First-principles data

r2SCAN gives CoCaSi₂ (P2₁/m) an atomic volume of 16.4 Å³/atom.
r2SCAN+U+rVV10 gives Fe₉Na₇O₁₈ (P-1) a largest site-resolved magnetic moment of 4.00 Bohr magnetons and an energy gain of the FM state over the most stable alternative spin configuration of -20 meV per magnetic atom.
r2SCAN predicts that Sc2BO2 (R-3m) has a shear modulus of elasticity of 87 GPa and a Young's modulus (Y) of 220 GPa.
r2SCAN gives W₂Mg₃O₁₀ (Pbcn) a formation enthalpy of -2.38 eV/atom.
RPBE predicts that BeAu₉Cu₂ (001) (Cmcm) has a RPBE adsorption energy of COOH of -0.05 eV, a RPBE adsorption energy of HCOO of -0.22 eV and an E_ads(COOH) − E_ads(HCOO) (RPBE) of 0.16 eV.
r2SCAN gives Na2Li6Ti12B32Cl (R-3m) a net magnetization of 0.00 μB/atom.
HSE06 gives Sr₅CsN₁₀ (Cmme) a computed energy gap of 0.00 eV.
r2SCAN gives ScNiAl (P-62m) a crystal density of 4.60 g/cm^3, an energy above the convex hull of competing phases of 10 meV atom⁻¹, an E_coh of 4.73 eV/atom and a D(E_F) of 0.78 per eV per atom.